Q: What does HSE06 on r2SCAN geometries give for a Ga atom (bonded to 4 O; 2.40 Å from the defect) at interstitial H (charge -1; as H on metal; nearest metals Zn at 1.6 Å, Ga at 2.4 Å, Zn at 2.8 Å, Zn at 2.9 Å and Zn at 3.0 Å) in a-In–Ga–Zn–O with cation ratio In:Ga:Zn = 1:3:6 (remark: such values missed their lab check; a learned potential made the glass; usually not the lowest form at this charge; the sign means little, as η is near 1)?
A: The gallium-71 quadrupolar coupling C_Q is -18.7 MHz.

Task: estimate the r2SCAN+rVV10 result for polar orthorhombic (Pca21) ZrO2 with Pb on 9.38% of the cation sites and compensating vacancies on 4.69% of the O sites (stress-free, one quasi-random Zr29Pb3O61 cell).
Answer: mean atomic charge of Pb from Bader analysis 1.36 e, mean atomic charge of Zr from Bader analysis 2.68 e and mean atomic charge of O from Bader analysis -1.34 e

Task: estimate the transition-state theory on r2SCAN+rVV10 (no better than guessing on published processes) result for the initial uptake of bis(2,4-dimethylpentadienyl)ruthenium after the inhibitor bis(dimethylamino)dimethylsilane (100 Pa; a layer with a one-molecule gap in each cell wherever it stays) on bare Ru(0001) surface relative to amorphous SiO2 with 4.1 OH nm⁻² (precursor at 10 Pa) (remark: this method missed its lab check on sticking probabilities; first steps on ideal surfaces, not a film's selectivity; one patch of a glass that a learned potential made; the slab has a lower form; this approach missed its lab check on selectivity; uptake on Ru(0001) may be too high; uptake on SiO2 may be too high).
Answer: log10 of the uptake rate ratio of Ru(0001) to SiO2 at 150 °C 11.8, log10 of the uptake rate ratio of Ru(0001) to SiO2 at 250 °C 10.4 and log10 of the uptake rate ratio of Ru(0001) to SiO2 at 350 °C 9.5

Q: What does r2SCAN give for interfacial H in the Cu(111)/N-TaN(0001) coincidence interface (N-terminated TaN, WC structure type) (most stable site, one solute atom per 0.66 nm², matched at 4:3 surface cells, rotated by 30°, TaN strained by -0.6% and -0.6%) (remark: an idealized interface, with no sites tried inside the TaN)?
A: The closest H-Cu separation at the solute atom is 1.76 angstrom, the Bader charge on the H solute atom is -0.27 e and the site volume of the H solute from Voronoi tessellation is 6.1 Å^3.

Q: What does ωB97X-D3(BJ) give for a gas-phase oxidative-addition intermediate (reactants RhCl(CO)2 + SiH4, product RhH(SiH3)Cl(CO)2) (singlet, with both the old and the new bonds)?
A: The Si–H distance (bond broken in the reaction) is 1.78 angstrom, the Si-H MBO (bond broken on reaction) is 0.38, the Rh–Si distance (bond formed in the reaction) is 2.37 angstrom, the MBO of the Rh–Si bond that forms in the reaction is 0.71, the Rh–H distance (bond formed in the reaction) is 1.62 angstrom and the MBO of the Rh–H bond that forms in the reaction is 0.55.

Task: estimate the RPBE on rescaled r2SCAN geometries result for a freestanding (101) thin film (t = 1.87 nm) of copper dialuminide (I4/mcm) (30 atomic layers, both faces Al-terminated and cut 0.34 Å above the next Cu layer) (remark: not checked against measurements).
Answer: E − E_bulk per atom at 0 K 0.100 eV/atom and excess energy per unit nominal surface area at 0 K 1.00 J/m²

Task: estimate the LDA on r2SCAN+rVV10 geometries result for a shorted capacitor of wurtzite AlN (0001) between CoAl(110) electrodes (8 cation planes thick, CsCl-type CoAl strained to fit the film, abrupt single-domain model) (remark: not checked against measurements).
Answer: out-of-plane internal field E_int in the film (positive if parallel to the polarization) 2.5 MV/cm

Q: What does HSE06 (relaxed in HSE06) give for interstitial molecular O2 in amorphous In-Ga-Zn-O with In:Ga:Zn of 2:1:3 (at a site beside a void where it rests at charge 0 as a triplet O2 molecule, with O bonded to In at 2.63 Å, and O bonded to no metal, Fermi level at the conduction band minimum, against O2 gas) (remark: a learned potential made the glass; not checked against measurements, and a related check on crystals missed; without dispersion; one site in one model)?
A: The charged-state formation energy (q = 0) is 1.86 eV, the charged-state formation energy (q = -1) is 1.11 eV and the charged-state formation energy (q = -2) is 0.45 eV.